| formula | symmetry | method | result |
|---|---|---|---|
| Ag2Al2GeS6 | #12 | HSE06 | calculated smallest valence-to-conduction band separation at the same k-point 2.35 eV; calculated fundamental gap including spin–orbit effects 2.11 eV |
| CrCuS4Ti | #74 | r²SCAN | elastic modulus c11 162 GPa; elastic modulus c12 59.2 GPa; elastic modulus c13 67.2 GPa; elastic modulus c22 162 GPa; elastic modulus c23 77.0 GPa; elastic modulus c33 142 GPa |
| Mg2Pd3Pt3 | Pmmm | r²SCAN | Drude plasma frequency 5.73 eV; rms electron group velocity at EF 4.20 ×10⁵ m/s; ρ0 × λ 7.29 ×10⁻¹⁶ Ω m²; minimum unscreened plasma frequency 5.38 eV; largest principal plasma frequency 6.04 eV; product of resistivity and electron mean free path along the most favourable axis 6.78 ×10⁻¹⁶ Ω m² |
| Li2C6H4O8S2·2H2O | #2 | r2SCAN+rVV10 | hole mass mh at 5 degrees from [10−1] 4.4 m0; hole mass 26° off the bc-plane normal 12 m0 |
| Rb3DyY2Se6 | C2/m | r2SCAN+rVV10 | b-axis hole effective mass 0.53 m0; a-axis hole mass mh,a 0.54 m0; mh* (⊥ ab plane) 3.5 m0 |
| CdF8Hg2Sr | #119 | r²SCAN | electric field gradient (EFG) Vzz at fluorine nuclei -3.86 ×10²¹ V/m²; F quadrupolar asymmetry parameter ηQ 0.19 |
| ThPt2B2C | I4/mmm | r²SCAN | Drude plasma frequency 4.83 eV; rms electron group velocity at EF 5.27 ×10⁵ m/s; ρ0 × λ 11.9 ×10⁻¹⁶ Ω m²; minimum unscreened plasma frequency 4.44 eV; largest principal plasma frequency 5.53 eV; product of resistivity and electron mean free path along the most favourable axis 10.5 ×10⁻¹⁶ Ω m² |
| O2S2Sb3 | #12 | r2SCAN+rVV10 | Fermi-level DOS including spin-orbit effects 0.26 per eV per atom |